First-principles data

With RPBE//rev-vdW-DF2, we obtain for CH$_{3}$C(O)CC(CH)O on Ir(211) (remark: the same calculation in rev-vdW-DF2 missed its lab check) a formation energy (against CH4(g), H2O(g) and H2(g)) of 7.24 eV.

Calculations on amorphous InGaZnO$_{4}$ (quenching rate = 3 K/ps) with one O atom replaced by N (at an O site originally bonded to Ga at 1.85 Å, Zn at 1.96 Å, In at 2.16 Å, In at 2.38 Å, Fermi level at the conduction band minimum, against ½N2 and ½O2) with HISS (remark: a learned potential made the glass; not checked against measurements, and a related check on crystals missed; a single hole may be bound too weakly; one site in one model) yield a formation energy (charge 0) of 5.35 eV.

Calculations on CH$_{2}$C(C)CO on Ru(10$\bar{1}$5) with optB88-vdW//rev-vdW-DF2 (remark: the same calculation in rev-vdW-DF2 missed its lab check) yield a formation energy (against CH4(g), H2O(g) and H2(g)) of 3.78 eV.

With optB88-vdW//rev-vdW-DF2, we obtain for Sc(CH3NC(CH3)NCH2)Cp2 adsorbed on Al/Sc-terminated Al3Sc(111) (remark: the same calculation in rev-vdW-DF2 missed its lab check; some starts fell apart, so it may be short-lived) a formation energy (against Sc(s), CH4(g), NH3(g) and H2(g)) of 11.09 eV.

Calculations on SiFN(CH3)2 adsorbed on Si-terminated PtSi(011) (axes b < a < c) with optB88-vdW//rev-vdW-DF2 (remark: the same calculation in rev-vdW-DF2 missed its lab check) yield a formation energy (against CH4(g), NH3(g), SiH4(g), HF(g) and H2(g)) of -1.11 eV.

Calculations on F interstitial in amorphous In-Ga-O (In:Ga = 1:2) (at a site where it rests at charge -1 as a fluoride ion, with F bonded to In at 2.10 Å, In at 2.10 Å, Fermi level at the conduction band minimum, against ½F2) with HISS (remark: a learned potential made the glass; not checked against measurements; one site in one model) yield a formation energy (charge -1) of -4.00 eV.

With RPBE//rev-vdW-DF2, we obtain for SiOC(CH3)(CHC(CH3)(O)) adsorbed on Si-terminated MnP-type RhSi(011) (axes b < a < c) (remark: the same calculation in rev-vdW-DF2 missed its lab check) a formation energy (against CH4(g), H2O(g), SiH4(g) and H2(g)) of 5.40 eV.

Calculations on the CH$_{2}$OH adsorbate on the Al/Rh-terminated RhAl(110) facet with r²SCAN+rVV10//rev-vdW-DF2 (remark: the same calculation in rev-vdW-DF2 missed its lab check) yield a formation energy (against CH4(g), H2O(g) and H2(g)) of 1.03 eV.

Calculations on an interstitial N$_{2}$ molecule in amorphous In-Ga-Zn oxide (In:Ga:Zn = 1:4:1) (at a site beside a void where it rests at charge 0 as an N2 molecule, with N bonded to no metal, and N bonded to no metal, Fermi level at the conduction band minimum, against N2 gas) with r2SCAN (remark: a learned potential made the glass; not checked against measurements; without dispersion; one site in one model) yield a formation energy (charge 0) of 1.47 eV.

With RPBE//rev-vdW-DF2, we obtain for Rh(CH3C(O)CHC(CH2)O)(acac) adsorbed on Rh(111) (acac: acetylacetonate) (remark: the same calculation in rev-vdW-DF2 missed its lab check) a formation energy (against Rh(s), CH4(g), H2O(g) and H2(g)) of 14.21 eV.

With rev-vdW-DF2, we obtain for Mo(OH)N adsorbed on Mo/N-terminated β-Mo2N(001) (remark: this method missed its lab check) a formation energy (against Mo(s), NH3(g), H2O(g) and H2(g)) of -0.60 eV.

With optB88-vdW//rev-vdW-DF2, we obtain for adsorbed H atom on H-precovered Mo(321), precoverage 7.8 × 10¹⁴ cm⁻² (1.67 nm² cell) (remark: the same calculation in rev-vdW-DF2 missed its lab check on clean surfaces) a formation energy (against H2(g)) of -0.65 eV.

With r2SCAN, we obtain for a Si vacancy near the interface of pseudomorphic Si0.75Ge0.25 on Si(001) (3.4 Å into the Si0.75Ge0.25 from interface 1, at a site bonded to 4 Si, Fermi level at the VBM of Si0.75Ge0.25, against Si) (remark: one site in one model; not checked against measurements) a formation energy (charge +2) of 4.20 eV, a formation energy (charge +1) of 3.94 eV and a formation energy (charge -2) of 4.04 eV.

With r²SCAN+rVV10//rev-vdW-DF2, we obtain for SiH$_{3}$SiH$_{2}$ on the Si-terminated C49-TiSi$_{2}$(021) surface (a < c < b) (remark: the same calculation in rev-vdW-DF2 missed its lab check) a formation energy (against SiH4(g) and H2(g)) of -1.09 eV.

With rev-vdW-DF2, we obtain for cyclo-CH$_{2}$CH$_{2}$CHCHCH adsorbed on the Al/Co-terminated CoAl(110) surface (remark: this method missed its lab check) a formation energy (against CH4(g) and H2(g)) of 3.98 eV.

With r²SCAN+rVV10//rev-vdW-DF2, we obtain for CH$_{3}$CC on Cu(111) (remark: the same calculation in rev-vdW-DF2 missed its lab check) a formation energy (against CH4(g) and H2(g)) of 4.34 eV.